First-principles data

DFT (PBEsol) gives ordered Cd0.25Zn0.75Se (R3m) (ε_biax = -2.4% in the (11-20) plane) a lowest ω_opt(Γ) (< 0 if imaginary) of 29.74 cm-1.
DFT (r2SCAN) predicts that AgCuIn2 (I4/mmm) has a mean atomic volume of 18.8 Å3/atom.
DFT (r2SCAN) gives Sn2Si2CGe3 (Amm2) (at p = 4 GPa) a length of lattice vector a of 3.786 angstrom, a cell length b of 7.825 angstrom, a cell parameter along the c axis of 11.09 angstrom, a crystal density of 5.291 g/cm³, an avg. NN distance rNN of 2.248 angstrom and a smallest first-neighbour distance of germanium of 2.310 angstrom.
MACE-MPA-0 (machine-learned potential) predicts that Mg3Zn3S2Se4 (Cm) (+2% [010] uniaxial strain) has an E(ε) − E(0) of 1.666 meV atom⁻¹ and a σ (uniaxial, tension positive) of 1.088 GPa.
r2SCANh gives BaHfN2 (P4/nmm) a mean atomic volume of 17.9 Å3/atom.
hybrid DFT (HSE06) predicts that NiSn2 (Fm-3m) has a lowest ω_opt(Γ) (< 0 if imaginary) of 147.4 cm-1.
DFT (r2SCAN) gives Nb2V3Cr (Cmmm) a mean atomic volume of 14.6 Å3/atom.
DFT (r2SCAN) predicts that CrAl5 (P6322) (at the lattice parameters of MoAl5) has an electronic density of states near the Fermi level (within about 0.4 eV) of 0.302 states/eV per atom.
AM05 predicts that NiCu7 (Fm-3m) (on the lattice of PdCu7) has an electronic density of states near the Fermi level (within about 0.2 eV) of 0.335 states/eV per atom and a largest on-site spin moment of 0.000 μ_B.
hybrid DFT (HSE06) predicts that ZrMo2SiC4 (P3m1) has a B0 of 209 GPa.
PBEsol+DMFT predicts that Nb2TiSiC4 (P3m1) (+0.8% [11-20] uniaxial strain) has a largest local d moment surviving at long times in the paramagnet of 0.078 μ_B, a max. instantaneous d moment of 1.634 μ_B and an effective mass enhancement of 1.079.
hybrid DFT (HSE06) gives YScP2 (R-3m) an electronic density of states near the Fermi level (within about 0.2 eV) of 0.066 states/eV per atom.